Calculated properties

- Sr3GeO5 in P-43m, aluminum-on-germanium substitution (Al(Ge)), substituted fraction x = 1/4: DFT (LDA) total magnetic moment per cell 1 Bohr magnetons, maximum local spin moment 0.177 Bohr magnetons
- SnGeSi6 in Pmm2, neutral silicon-site vacancy (V(Si)) (site 3 of 6), 32-atom host supercell: DFT (LDA) total magnetic moment per cell 0.001 Bohr magnetons, maximum local spin moment 0.000 Bohr magnetons
- Mg4RbSb3 in R-3m, neutral antimony-site vacancy (V(Sb)) (8-fold site), 32-atom host supercell: optB88-vdW (remark: doubtful) total magnetic moment per cell 1.001 Bohr magnetons
- GeO in Pca2_1, bromine-on-oxygen substitution (Br(O)), substituted fraction x = 1/16: r2SCAN+rVV10 total magnetic moment per cell 1 Bohr magnetons, maximum local spin moment 0.112 Bohr magnetons
- Ba2BiTaO6 in R-3, Sn substituting for Ta, 1 in 4: DFT (r2SCAN) (remark: doubtful) total magnetic moment per cell 1 Bohr magnetons
- MoWNb2Se8 in P3m1, vanadium-on-niobium substitution (site 1 of 2), substituted fraction x = 1/8: rVV10 (remark: doubtful: two programs disagree under rVV10) total magnetic moment per cell 4.154 Bohr magnetons
- Al2Mg2CaN4 in Cm, neutral magnesium-site vacancy (V(Mg)) (3-fold site), 27-atom host supercell: DFT (PBEsol) total magnetic moment per cell 2 Bohr magnetons, maximum local spin moment 0.385 Bohr magnetons
- VSc3O6 in R-3, zirconium-on-scandium substitution (Zr(Sc)), doped with 16.7% zirconium: AM05 total magnetic moment per cell 5 Bohr magnetons, maximum local spin moment 2.267 Bohr magnetons
- ThBaK2S4 in P2/m, niobium-on-thorium substitution (Nb(Th)), substituted fraction x = 1/4: DFT (r2SCAN) total magnetic moment per cell 1 Bohr magnetons, maximum local spin moment 0.708 Bohr magnetons
- TiAg2Li2S4 in I-42m, vanadium-on-titanium substitution, substituted fraction x = 1/4: vdW-DF-C09 total magnetic moment per cell 1 Bohr magnetons, maximum local spin moment 0.912 Bohr magnetons
- Al7P2As5 in Imm2, neutral As vacancy (site 3 of 3), 28-atom cell: DFT (r2SCAN) total magnetic moment per cell 1 Bohr magnetons, maximum local spin moment 0.102 Bohr magnetons
- rock-salt SrS in Fm-3m, neutral H interstitial, 32-atom cell: PBEsol+D3 total magnetic moment per cell 1 Bohr magnetons, maximum local spin moment 0.318 Bohr magnetons
- MoWSSe3 in P2/m, bismuth-on-selenium substitution (Bi(Se)) (site 3 of 3), substituted fraction x = 1/12: HLE17 total magnetic moment per cell 1.002 Bohr magnetons, maximum local spin moment 0.214 Bohr magnetons
- Ti3Ca2O8 in C2/m, scandium-on-calcium substitution (Sc(Ca)), substituted fraction x = 1/8: r2SCAN+D3(BJ)-ATM (remark: doubtful) total magnetic moment per cell 0.369 Bohr magnetons, maximum local spin moment 0.029 Bohr magnetons
- CoLaN3 in C2/m, iron-on-cobalt substitution (Fe(Co)), doped with 25% iron: WC total magnetic moment per cell 1 Bohr magnetons, maximum local spin moment 0.914 Bohr magnetons
- chalcopyrite CdSiSb2, vanadium-on-silicon substitution, substituted fraction x = 1/8: SCAN+rVV10 (remark: doubtful: the moment doesn't fit the electron count, so bands are partly filled on this k-mesh) total magnetic moment per cell 1.25 Bohr magnetons, maximum local spin moment 1.982 Bohr magnetons